monoclinic cobalt metagermanate, Al_{Ge} defect, on 1 of 8 sublattice sites / r2SCAN / lattice constant a: 9.606 Å / lattice constant b: 8.959 Å / lattice constant c: 5.140 Å / mean distance from the doped site to its 4 nearest neighbours: 1.771 Å / change in volume per atom: -1.328 %
Sc2SnZn2, (100) thin film, ≈10-Å-thick layer with the outermost Sc substituted by Y, indices in the ordered crystal's lattice basis / v2-sregTM / density of states within about 0.2 eV of the Fermi level: 0.677 states/eV per atom
Cs2IrClBr5 (I4mm) / HSE12 / largest spin moment on one atom: 0.770 μB
tetragonal BaF5IPb2(1 0 0) surface (P4/nmm), d_slab = 6.0 Å / HSE06 / computed smallest direct gap: 4.496 eV
rhombohedral Co4FeNi3(11-20) surface (R3m), d_slab = 6.1 Å / GAM / net moment: 1.53 μB/atom
tetragonal CaGaRh2Si (P4/nmm), Tl_{Ga} defect, on 1 of 6 sublattice sites / HSE06 (remark: doubtful: it includes the strain energy of another functional's geometry) / substitution energy: 1.44 eV
triclinic Ag7Pd3 (P-1), Zn_{Ag} defect (site 3 of 4), on 1 of 21 sublattice sites / r2SCAN / substitution energy: -0.59 eV
orthorhombic Ba2GeMg4Sn3 (C222), Ag_{Mg} defect (site 3 of 3), on 1 of 12 sublattice sites / r2SCAN / substitution energy: 0.46 eV
hexagonal BrHSSr(11-20) surface (P63mc), d_slab = 9.3 Å / HSE12s / ionization energy: 6.84 eV
orthorhombic silicon monotelluride (SiTe) (Cmc21), two-dimensional crystal, 1L / HISS+SOC / computed band gap: 1.43 eV; vs expt.: bulk SiTe (amorphous): optical gap = 1.24 eV (mobility edge to mobility edge transition, pump-probe reflectivity)
orthorhombic Co2NiPd2Si10 (Immm) / r2SCAN / energy of formation: -0.31 eV/atom
monoclinic KNaO6Ru2(0 0 1) surface (C2/c), d_slab = 3.4 Å / MACE-MPA-0 (machine-learned potential) (remark: not the ground state) / surface energy: 0.35 J/m2
orthorhombic LaPdSi (Fdd2) / r2SCAN / density of states within about 0.4 eV of the Fermi level: 0.597 states/eV per atom
tetragonal Ca3Pt4Y (I4/mmm), V_{Pt}[0] defect, 32-atom supercell, referenced to the pure elements / PET-OMat-S (machine-learned potential) / defect formation energy: 1.28 eV
monoclinic GeMg2O8Si2(0 0 1) surface (C2/m), d_slab = 7.6 Å / PBEsol / ionization energy: 6.87 eV
monoclinic Nb4Ru (C2/m) / r2SCAN / density of states within about 0.4 eV of the Fermi level: 0.647 states/eV per atom
orthorhombic copper germanium sulfide (Cu2GeS3) (Cmc21), (0 1 0) slab, d_slab = 9.6 Å / PBEsol / electron affinity: 4.48 eV
monoclinic C3CoS6Ta6 (C2/m), V_{Ta}[0] defect (6-fold site), 32-atom supercell, referenced to the pure elements / r²SCAN+rVV10 (remark: doubtful: it includes the strain energy of another functional's geometry) / defect formation energy: 4.91 eV
monoclinic Al6NbW(0 1 0) surface (C2/m), d_slab = 7.7 Å / AM05 / density of states within about 0.2 eV of the Fermi level: 0.484 states/eV per atom
tetragonal AlRh4(1 1 0) surface (I4/m), d_slab = 16.9 Å / HSE06 / density of states within about 0.2 eV of the Fermi level: 0.582 states/eV per atom
orthorhombic CdO2Rb2(0 1 0) surface (Pbcn), d_slab = 9.5 Å / PBEsol / surface energy: 0.53 J/m2
InGa3N2As2 (P3m1), neutral As vacancy (next to 1 Ga and 3 In), 32-atom cell / r²SCAN+D4 (remark: doubtful) / net spin moment of the cell: 0.111 μB / largest spin moment on one atom: 0.016 μB
InAl2N3 (R3), neutral N vacancy (site 4 of 4), 24-atom cell / BLYP / computed widest gap near the Fermi level: 2.324 eV / computed gap between filled and empty levels: 0.000 eV
monoclinic gallium vanadate (GaVO4) (C2/m) / PBEsol / volume: 11.3 Å³/atom